Calculated properties

Crystal; Case; Theory; Remark; Result
β-Si3N4(0001) with NH2 and NH coverages of 6.0 and 6.0 nm⁻²; etch step (*N)2(*NH)Si(CH3) + HF(g) → (*N)2SiF(CH3)···*NH2 (HF adding across the Si-N back bond (to *NH)), 1.50 nm² cell; r2SCAN+rVV10; -; "ΔE_ZPE, adsorbed reactant to TS 0.05 eV; ZPE correction to the transition-state energy relative to the separated reactants 0.11 eV; zero-point vibrational energy (ZPVE) correction to the pre-reaction adsorption energy 0.05 eV; ZPE correction to ΔE_rxn (product relative to separated reactants) 0.14 eV"
Ge(001) surface with a 2×1 surface unit cell and H termination; "reaction Si3H8(g) + H* → SiH3* + Si2H6(g) (exchange with a surface group; the molecule's Si atom gives one of its own H atoms to the leaving group, and takes the surface's) at a surface Ge atom, 2.56 nm² cell"; r2SCAN+rVV10; -; "change in activation energy on including ZPE, with the adsorbed state as the initial state -0.05 eV; zero-point energy correction to the transition-state energy relative to the separated reactants -0.02 eV; zero-point vibrational energy (ZPVE) correction to the adsorption energy of the reactant before it reacts 0.04 eV; ZPE correction to the reaction energy, separated reactants → separated products 0.01 eV"
H-terminated GaN(0001); reaction InCH3(g) + H* → InH(CH3)* (insertion in a surface bond) at a surface Ga atom, H on three top atoms in four, 1.05 nm² cell; r2SCAN+rVV10; -; "change in activation energy on including ZPE, with the adsorbed state as the initial state -0.04 eV; zero-point energy correction to the transition-state energy relative to the separated reactants 0.04 eV; zero-point vibrational energy (ZPVE) correction to the adsorption energy of the reactant before it reacts 0.08 eV"
otherwise hydrogen-terminated Si(001) 2x1 surface; "reaction SiH3CH3(g) → SiH3* + CH3* (dissociative adsorption; SiH3 goes to the Ge atom and CH3 to the Si atom) at neighbouring atoms of two dimers in one row (bare Si and bare Ge), 2.36 nm² cell"; r2SCAN+rVV10; -; "change in activation energy on including ZPE, with the adsorbed state as the initial state -0.03 eV; zero-point energy correction to the transition-state energy relative to the separated reactants -0.01 eV; zero-point vibrational energy (ZPVE) correction to the adsorption energy of the reactant before it reacts 0.02 eV; ZPE(product) − ZPE(separated reactants) 0.03 eV"
aminated monoclinic HfO2(001), with 3.8 bridging NH2 and 3.8 bridging OH per nm²; etch step *Hf + *OH + HCl(g) → *Hf-Cl + H2O(g) (HCl turning OH into H2O), 1.06 nm² cell; r2SCAN+rVV10; the surface is metastable, as it has a lower form; "ZPE(TS) − ZPE(adsorbed state) -0.05 eV; zero-point energy correction to the transition-state energy, relative to the separated reactants 0.00 eV; ΔZPE_ads (before reaction) 0.05 eV"
fluorinated monoclinic ZrO2(-111), with 18.0 F per nm²; etch step *ZrF4 + HF(g) → *ZrF4-F + H (on 1 O) (HF splitting its H-F bond), at a site with one Zr that starts bonded to O at 1.97, O at 1.99, O at 2.24, F at 2.02, F at 2.07, F at 2.16 and F at 2.36 Å, 1.33 nm² cell; r2SCAN+rVV10; the surface is metastable, as it has a lower form; "ΔE_ZPE, adsorbed reactant to TS -0.03 eV; ZPE correction to the transition-state energy relative to the separated reactants 0.05 eV; zero-point vibrational energy (ZPVE) correction to the pre-reaction adsorption energy 0.08 eV"
Si(001)-(2×1), bare except at the reaction site; reaction H* + H* → H2(g) (recombinative desorption) at the two atoms of one dimer (Si-H and C-H), 2.36 nm² cell; r2SCAN+rVV10; -; "ZPE correction to the barrier -0.15 eV; difference in zero-point energy between the separated products and the reactant state (products minus reactant) -0.24 eV"
silicon (100) surface in the 2×1 reconstruction with one fluorine atom at each end of every dimer; "etch step (*Si)2(*SiF)CF → the surface without it + CF2(g) (CF2 leaving, with its neighbour's F; C in place of the reacting Si atom), 1.18 nm² cell"; r2SCAN+rVV10; the saddle covers only part of the step; zero-point correction to the activation barrier -0.06 eV
NiAl(110) with 1.1 chlorine atoms per square nanometre on the terrace; etch step *Al + *Cl → AlCl(g) (the Al is an adatom, and takes Cl from the terrace), 0.92 nm² cell; r2SCAN+rVV10; -; "ΔZPE of the barrier -0.01 eV; ZPE correction to the reaction energy toward the non-interacting products -0.04 eV"
amorphous SiO2 with 4.1 OH groups per square nanometer; "reaction (O)2Hf(NEtMe)2* + H2O → (O)2Hf(NEtMe)(OH)* + HNEtMe (co-reactant's ligand exchange; following O-H* + Hf(NEtMe)4 → O-Hf(NEtMe)3* + HNEtMe and then O-H* + O-Hf(NEtMe)3* → (O)2Hf(NEtMe)2* + HNEtMe; the grafted Hf is bonded to two O of the surface), 1.45 nm² cell"; r2SCAN+rVV10; "one patch of a glass that a learned potential made; the reference surface relaxed to a lower form"; "change in activation energy on including ZPE, with the adsorbed state as the initial state -0.10 eV; zero-point energy correction to the transition-state energy relative to the separated reactants 0.02 eV; zero-point vibrational energy (ZPVE) correction to the adsorption energy of the reactant before it reacts 0.12 eV; ZPE correction to the reaction energy, separated reactants → separated products 0.08 eV"
clean cobalt (0001) surface; "reaction MoO2Cl* → MoO2* + Cl* (further dissociation; following MoO2Cl2 → MoO2Cl* + Cl*; the grafted Mo is bonded to four Co of the surface), 0.84 nm² cell"; r2SCAN+rVV10; -; "ZPE correction to the barrier -0.02 eV; ΔE_ZPE of the reaction -0.01 eV"
AlN(10-10), with one NH2 on each top Al and one H on each top N; reaction N-H* + SiH3(NiPr2) → N-SiH3* + HNiPr2 (first ligand exchange), 0.93 nm² cell; r2SCAN+rVV10; -; "change in activation energy on including ZPE, with the adsorbed state as the initial state -0.05 eV; zero-point energy correction to the transition-state energy relative to the separated reactants -0.04 eV; zero-point vibrational energy (ZPVE) correction to the adsorption energy of the reactant before it reacts 0.01 eV; ZPE correction to the reaction energy, separated reactants → separated products 0.02 eV"
bare anatase TiO2(101); "etch step *TiCl + HCl(g) → *TiCl-Cl + H (on 1 O) (HCl splitting its H-Cl bond; once the site has reacted with 1 HCl), 1.16 nm² cell"; r2SCAN+rVV10; the saddle covers only a later part of the step; "ZPE(TS) − ZPE(adsorbed state) -0.03 eV; zero-point energy correction to the transition-state energy, relative to the separated reactants 0.02 eV"
clean germanium (001) surface with a 2×1 reconstruction; "reaction SiH3CH3(g) → SiH2CH3* + H* (dissociative adsorption; SiH2CH3 goes to the Ge atom and H to the B atom) at the two atoms of one dimer (bare Ge and bare B), 2.56 nm² cell"; r2SCAN+rVV10; "the saddle covers only a later part of the step; the saddle may be that of another motion"; "zero-point vibrational correction to E_a, from the start of the path -0.01 eV; zero-point energy correction to the transition-state energy relative to the separated reactants 0.04 eV"
(110) surface of tungsten carrying 3.5 Cl per nm² on the terrace; etch step *WO2Cl + *Cl → WO2Cl2(g) (the W is an adatom, and takes Cl from the terrace), 1.13 nm² cell; r2SCAN+rVV10; -; "ΔZPE of the barrier -0.01 eV; ZPE correction to the reaction energy toward the non-interacting products -0.02 eV"
fluorine-terminated bixbyite-type In2O3(111) with a F surface density of 3.4 nm⁻²; ligand transfer F* + SiHCl(CH3)2 → Cl* + SiHF(CH3)2, which hands Cl to a top In atom (originally bonded to 3 O and 3 F), 1.78 nm² cell; r2SCAN+rVV10; -; "ZPE(TS) − ZPE(adsorbed state) 0.00 eV; zero-point energy correction to the transition-state energy, relative to the separated reactants 0.02 eV; ΔZPE_ads (before reaction) 0.03 eV; ZPE correction to the reaction energy (separated reactants → separated products) 0.01 eV"
H-covered Si0.75Ge0.25(001)-2×1, strained to the lattice of Si (−1.0%); "reaction PH3(g) + H* → PH2* + H2(g) (exchange with a surface group; the two bonds swap partners) at a surface Si atom, 2.36 nm² cell"; r2SCAN+rVV10; one random arrangement of the alloy; "change in activation energy on including ZPE, with the adsorbed state as the initial state -0.09 eV; zero-point energy correction to the transition-state energy relative to the separated reactants -0.05 eV; zero-point vibrational energy (ZPVE) correction to the adsorption energy of the reactant before it reacts 0.05 eV; ZPE correction to the reaction energy, separated reactants → separated products -0.10 eV"
amorphous Al2O3 with a surface F coverage of 7.2 nm⁻²; etch step *AlF2 + HCl(g) → *AlF2-Cl + H (on 1 O) (HCl splitting its H-Cl bond), at a site with one Al that starts bonded to F at 1.65, F at 1.72, O at 1.79 and O at 1.82 Å, 1.11 nm² cell; r2SCAN+rVV10; "one patch of a glass that a learned potential made; one site of one small amorphous model; the surface is metastable, as it has a lower form"; "ΔE_ZPE, adsorbed reactant to TS -0.02 eV; ZPE correction to the transition-state energy relative to the separated reactants 0.04 eV; zero-point vibrational energy (ZPVE) correction to the pre-reaction adsorption energy 0.06 eV; ZPE correction to ΔE_rxn (product relative to separated reactants) 0.15 eV"
clean arsenic-terminated silicon (001) surface, 2×1; reaction P (adatom) + As (top layer) → P (top layer) + As (adatom) (an adatom's exchange into the top layer), 2.36 nm² cell; r2SCAN+rVV10; -; "ZPE correction to the barrier -0.01 eV; ΔE_ZPE of the reaction 0.00 eV"
clean (110) surface of InAs; reaction Sn (adatom) + In (top layer) → Sn (top layer) + In (adatom) (an adatom's exchange into the top layer), 1.57 nm² cell; r2SCAN+rVV10; -; "ZPE correction to the barrier 0.00 eV; ΔE_ZPE of the reaction 0.00 eV"
clean (001) surface of GaAs in the β2(2×4) structure; "reaction H2S(g) → SH* + H* (dissociative adsorption; SH goes to the Ga atom and H to the As atom) at a threefold atom at the trench's edge and the dimer atom that it bears (bare Ga and bare As), 2.55 nm² cell"; r2SCAN+rVV10; -; "change in activation energy on including ZPE, with the adsorbed state as the initial state -0.09 eV; zero-point energy correction to the transition-state energy relative to the separated reactants -0.03 eV; zero-point vibrational energy (ZPVE) correction to the adsorption energy of the reactant before it reacts 0.07 eV; ZPE(product) − ZPE(separated reactants) 0.05 eV"
(01-12) InF3 surface; ligand transfer F* + GeCl4 → Cl* + GeFCl3, which hands Cl to a top In atom (originally bonded to 6 F), 1.17 nm² cell; r2SCAN+rVV10; -; "ZPE(TS) − ZPE(adsorbed state) -0.02 eV; zero-point energy correction to the transition-state energy, relative to the separated reactants 0.01 eV; ΔZPE_ads (before reaction) 0.03 eV; ZPE correction to the reaction energy (separated reactants → separated products) 0.00 eV"
H-terminated Si(001)-(2×1) apart from the reaction site, with one subsurface P atom directly below the reaction site; reaction Cl* + H* → HCl(g) (recombinative desorption) at the two atoms of one dimer (Si-Cl and Si-H), 2.36 nm² cell; r2SCAN+rVV10; -; "ZPE correction to the barrier -0.12 eV; difference in zero-point energy between the separated products and the reactant state (products minus reactant) -0.08 eV"
clean Si(001)-2×1, with its top layer of Ge; "reaction Ga (second layer) + Ge (top layer) → Ga (top layer) + Ge (second layer) (direct exchange between the top two layers; the two bonded atoms swap places directly, with no adatom or vacancy to help), 2.36 nm² cell"; r2SCAN+rVV10; -; "zero-point correction to the activation barrier (from an intermediate) -0.03 eV; ΔE_ZPE of the reaction -0.01 eV"
otherwise hydrogen-terminated Ge(001) 2x1 surface; "reaction SiH2Cl2(g) → SiH2Cl* + Cl* (dissociative adsorption; SiH2Cl goes to the Ge atom and Cl to the Sn atom) at the two atoms of one dimer (bare Ge and bare Sn), 2.56 nm² cell"; r2SCAN+rVV10; -; "change in activation energy on including ZPE, with the adsorbed state as the initial state -0.03 eV; zero-point energy correction to the transition-state energy relative to the separated reactants -0.01 eV; zero-point vibrational energy (ZPVE) correction to the adsorption energy of the reactant before it reacts 0.02 eV; ZPE(product) − ZPE(separated reactants) 0.00 eV"
Cu(100) with 1.0 H per nm² on its terrace; etch step *Cu + *H → CuH(g) (the Cu is an adatom, and takes H from the terrace), 1.01 nm² cell; r2SCAN+rVV10; -; "ΔZPE of the barrier -0.01 eV; ZPE correction to the reaction energy toward the non-interacting products -0.02 eV"
H-terminated Al0.25Ga0.75N(0001) apart from the reaction site; "reaction Mg(C5H5)2(g) + NH2* → NH(MgC5H5)* + C5H6(g) (exchange with a surface group; the two bonds swap partners) at a surface Ga atom, H on three top atoms in four, a neighbouring Ga bears H, 1.04 nm² cell"; r2SCAN+rVV10; "one random arrangement of the alloy; the saddle covers only a later part of the step; the surface rearranged as it relaxed"; "zero-point vibrational correction to E_a, from the start of the path -0.18 eV; zero-point energy correction to the transition-state energy relative to the separated reactants -0.17 eV"
(110) surface of molybdenum carrying 8.0 F per nm² on the terrace; etch step *MoF4 + *F → MoF5(g) (the Mo is an adatom, and takes F from the terrace), 1.12 nm² cell; r2SCAN+rVV10; -; ΔZPE of the barrier 0.01 eV
Pt(111) with 0.9 Cl per nm² on its terrace; etch step *Pt + *Cl → PtCl(g) (the Pt is an adatom, and takes Cl from the terrace), 1.07 nm² cell; r2SCAN+rVV10; "its electronic state is in doubt; the saddle may be that of another motion"; ΔZPE of the barrier -0.01 eV